Calculated properties

Task: estimate the ωB97M(2)//PBE0-D3(BJ) result for the gas-phase reaction Si(NH2)(NMe2)3 → Si(NH2)(NMe2)2 + NMe2 (remark: not checked against measurements).
Answer: ΔH_diss(298 K) of the bond 420.7 kJ/mol

Task: estimate the ωB97M(2)//PBE0-D3(BJ) result for the gas-phase reaction GaCl2(O2CH) → GaCl2 + O2CH (remark: not checked against measurements).
Answer: ΔH_diss(298 K) of the bond 450.6 kJ/mol

Task: estimate the ωB97M-V//PBE0-D3(BJ) result for the gas-phase reaction VCl3(NMe2) → VCl3 + NMe2 (remark: not checked against measurements; unsure, as CCSD(T) disagrees).
Answer: ΔH_diss(298 K) of the bond 245.9 kJ/mol, Gibbs free energy of reaction at 298 K and 1 bar 192 kJ/mol, Gibbs free energy of reaction at 500 K and 1 bar 155 kJ/mol and Gibbs free energy of reaction at 700 K and 1 bar 119 kJ/mol

Q: What does ωB97M-V//PBE0-D3(BJ) give for the gas-phase reaction RuCpI(CO)2 → RuCp(CO)2 + I (remark: not checked against measurements)?
A: The ΔH_diss(298 K) of the bond is 231.3 kJ/mol, the Gibbs free energy of reaction at 298 K and 1 bar is 190 kJ/mol, the Gibbs free energy of reaction at 500 K and 1 bar is 161 kJ/mol and the Gibbs free energy of reaction at 700 K and 1 bar is 131 kJ/mol.

Task: estimate the PBE0-D3(BJ) result for the gas-phase reaction PdCl2(cod) → PdCl(cod) + Cl (cod: 1,5-cyclooctadiene) (remark: not checked against measurements).
Answer: ΔH_diss(298 K) of the bond 286.5 kJ/mol and entropy change of the reaction at 298 K and 1 bar 155 J/(mol K)

Q: What does r2SCAN-D4//PBE0-D3(BJ) give for the gas-phase reaction InCl2(OtBu) → InCl2 + OtBu (remark: not checked against measurements)?
A: The ΔH_diss(298 K) of the bond is 273.6 kJ/mol.

Q: What does ωB97M(2)//PBE0-D3(BJ) give for the gas-phase reaction GaBr2 → GaBr + Br (remark: not checked against measurements)?
A: The ΔH_diss(298 K) of the bond is 146.0 kJ/mol.

Task: estimate the PBE0-D3(BJ) result for the gas-phase reaction CoCp(CO)(NCMe) → CoCp(NCMe) + CO (NCMe: acetonitrile) (remark: this method missed its lab check; a ground state's spin is unsure).
Answer: ΔH_diss(298 K) of the bond 110.6 kJ/mol and entropy change of the reaction at 298 K and 1 bar 164 J/(mol K)

Task: estimate the ωB97M(2)//PBE0-D3(BJ) result for the gas-phase reaction BCl2(hmds) → BCl2 + hmds (hmds: bis(trimethylsilyl)amido) (remark: not checked against measurements).
Answer: ΔH_diss(298 K) of the bond 556.1 kJ/mol

Q: What does ωB97M-V//PBE0-D3(BJ) give for the gas-phase reaction Sr(iPr-amd)2 → Sr(iPr-amd) + iPr-amd (iPr-amd: N,N'-diisopropylacetamidinato) (remark: not checked against measurements)?
A: The ΔH_diss(298 K) of the bond is 409.8 kJ/mol, the Gibbs free energy of reaction at 298 K and 1 bar is 348 kJ/mol, the Gibbs free energy of reaction at 500 K and 1 bar is 303 kJ/mol and the Gibbs free energy of reaction at 700 K and 1 bar is 259 kJ/mol.

Q: What does ωB97M(2)//PBE0-D3(BJ) give for the gas-phase reaction Hf(hmds)(OMe)3 → Hf(OMe)3 + hmds (hmds: bis(trimethylsilyl)amido) (remark: not checked against measurements)?
A: The ΔH_diss(298 K) of the bond is 475.4 kJ/mol.

Q: What does ωB97M-V//PBE0-D3(BJ) give for the gas-phase reaction SiH2(OH2) → SiH2 + H2O (remark: not checked against measurements)?
A: The ΔH_diss(298 K) of the bond is 62.0 kJ/mol, the Gibbs free energy of reaction at 298 K and 1 bar is 26 kJ/mol, the Gibbs free energy of reaction at 500 K and 1 bar is 2 kJ/mol and the Gibbs free energy of reaction at 700 K and 1 bar is -21 kJ/mol.